(101) surface of α-cristobalite SiO2 with 4.9 Q³ silanols/nm², band of the O-H stretch of weakly hydrogen-bonded OH bonded to Si (the lower in wavenumber of 2 such; 2 modes per cell) at the reacting site before the step O-H* + Mo(NMe2)4 → O-Mo(NMe2)3* + HNMe2, 1.6 nm² per periodic cell; GGA-PBEsol; average interatomic distance in the bonds that stretch: 0.985 angstrom
a-InGaZnO4 (6.9 OH/nm²), band of the Ga-O stretch of O bonded to Ga and Mo (mixed with the Mo-O stretch of O bonded to Ga and Mo; one mode per cell) at the reacting site after the step O-H* + MoO2Cl2 → O-MoO2Cl* + HCl, 1.2 nm² per periodic cell; rev-vdW-DF2 (remark: one small patch, and a learned potential made the glass; the product may have lower forms); average interatomic distance in the bonds that stretch: 1.840 angstrom
β-Si3N4(0001) with 6.0 NH2 and 6.0 NH per nm², band of the free N-H stretch of hydrogen-bonded NH2 bonded to Si (one mode per cell) at the reacting site after the step N-HfCl2(NH2)* + NH3 → N-HfCl(NH2)2* + HCl (earlier: HfCl4 binds at N-H and loses Cl as HCl, then NH3 replaces the grafted group's Cl with NH2, releasing HCl), 1.5 nm² cell; GGA-PBEsol (remark: the product may have lower forms); average interatomic distance in the bonds that stretch: 1.022 angstrom
Si(100)-(2×1), with one H on each dimer atom, band of the Si-C stretch of CH bonded to two C and Si (mixed with the motion of the slab's own bonds; one mode per cell) at the reacting site after the step Si-H* + CoCp2 → Si-C5H5* + CoH(C5H5), 1.2 nm² cell; r2SCAN+rVV10 (remark: the product may have lower forms); average interatomic distance in the bonds that stretch: 1.929 angstrom; interatomic force constant along the bond axis, from the Cartesian Hessian: 9.6 eV/Å²
bare monoclinic HfO2(-111), band of the C-H stretch of CH3 bonded to N (the lower in wavenumber of 2 such; one mode per cell) at the reacting site after the step SiMe2(NMe2)2 → SiMe2(NMe2)* + NMe2*, 1.3 nm² cell; r2SCAN+rVV10 (remark: the product may have lower forms); average interatomic distance in the bonds that stretch: 1.093 angstrom; interatomic force constant along the bond axis, from the Cartesian Hessian: 29.8 eV/Å²
hydroxylated (-111) face of monoclinic-phase ZrO2 with bridge-bonded OH at an areal density of 4.5 nm⁻², band of the O-H stretch of hydrogen-bonded OH bonded to two Zr (one mode per cell) at the reacting site before the step O-H* + O-HfCl3* → (O)2HfCl2* + HCl (earlier: HfCl4 binds at O-H and loses Cl as HCl), 1.3 nm² per periodic cell; r2SCAN+rVV10; average interatomic distance in the bonds that stretch: 0.969 angstrom; interatomic force constant along the bond axis, from the Cartesian Hessian: 45.0 eV/Å²; H···Cl hydrogen bond distance: 2.19 angstrom
AlN(10-10), with one OH on each top Al and one H on each top N, band of the Al-O stretch of OH bonded to Al and Mo (one mode per cell) at the reacting site after the step O-H* + MoO2Cl2 → O-MoO2Cl* + HCl, 0.9 nm² cell; r2SCAN+rVV10 (remark: the product may have lower forms); average interatomic distance in the bonds that stretch: 1.751 angstrom; interatomic force constant along the bond axis, from the Cartesian Hessian: 17.0 eV/Å²
hydroxylated α-Al2O3(0001) surface with 15.3 bridging OH groups per nm², band of the O-H stretch of OH bonded to two Al (one mode per cell) at the reacting site before the step O-SiMe3* + Al2Me6 → O-Al2Me5* + SiMe4 (earlier: SiMe3(NMe2) binds at O-H and loses NMe2 as HNMe2), 1.4 nm² per periodic cell; GGA-PBEsol; average interatomic distance in the bonds that stretch: 0.968 angstrom
pristine Mo(110), band of the C-H stretch of CH3 bonded to three Mo (the lower in wavenumber of 2 such; one mode per cell) at the reacting site after the step Pt(MeCp)Me3 → Pt(MeCp)Me2* + Me*, 1.1 nm² per periodic cell; r2SCAN+rVV10 (remark: other bonds also changed, which the equation doesn't show; the product may have lower forms); average interatomic distance in the bonds that stretch: 1.127 angstrom; interatomic force constant along the bond axis, from the Cartesian Hessian: 22.2 eV/Å²
pristine Ir(111), band of the antisymmetric C-H stretch of CH3 bonded to Ir (2 modes per cell) at the reacting site before the step Me* → CH2* + H* (earlier: Me is adsorbed alone), 1.0 nm² per periodic cell; r2SCAN+rVV10; average interatomic distance in the bonds that stretch: 1.092 angstrom; interatomic force constant along the bond axis, from the Cartesian Hessian: 30.4 eV/Å²
bare Ru(0001), band of the Ru-C stretch of C bonded to O and Ru (one mode per cell) at the reacting site after the step W(CO)6 → W(CO)5* + CO*, 1.0 nm² cell; GGA-PBEsol (remark: the product may have lower forms); average interatomic distance in the bonds that stretch: 1.880 angstrom